Computed values

At the DFT-PBEsol level, vanadium substituting for Cd in cubic cadmium monosulfide (F-43m) (1 in 16) shows a substitution energy of 0.98 eV. According to OFR2, FeMnMg6O8 (P4/mmm) has a D(E) averaged from about 0.4 eV below to about 0.4 eV above E_F of 0.201 states/eV per atom, a degree of spin polarisation around E_F of 95.43 % and a max. atomic spin moment m_s of 4.341 μB. According to DFT (LDA), Pt2SSe2Te (P21) has an E_form of -0.28 eV/atom. At the BLYP level, La_Sr (site 2 of 2) in Al2NbSr3O9 (P-3m1) (16.7% La) shows a D(E) averaged from about 0.4 eV below to about 0.4 eV above E_F of 0.299 states/eV per atom. At the PBEsol+D3(BJ) level, Te_S (5-fold site) in Na2GeS3 (P2_1/c) (1 in 12) shows a calculated largest gap near E_F of 2.159 eV and a calculated occupied-unoccupied gap of 2.159 eV. According to DFT-PBEsol, a Pd2MgAs(001) slab (Pnma) (5.6 Å film) has a workfunction of 4.49 eV. According to DFT-r2SCAN, In3As2Sb (Pmm2) has a cell parameter a of 4.425 angstrom, a unit-cell edge length b of 13.31 angstrom and a c lattice constant of 6.252 angstrom. At the DFT (LDA) level, Zn3MgCsP3 (Pmm2) shows an effective mass of electrons of 0.23 m0. At the optB86b-vdW level, the (110) surface of ZnPo (F-43m) (20.0 Å film) shows an ionization energy of 4.80 eV. According to PET-OMat-S (machine-learned potential), a neutral Sc-on-Ni antisite in ScNi2Au (P4/mmm) (32-atom cell, from the pure elements) has a ΔE_f of 0.83 eV. At the DFT-HSE06 level, an ordered Cd0.8Hg0.2S0.8Te0.2(010) slab (Imm2) (8.5 Å film) shows a calculated direct band gap of 1.604 eV. According to HISS+SOC, the (010) surface of BeGeN2 (Pna21) (11.8 Å film) has an electron affinity χ of 2.68 eV.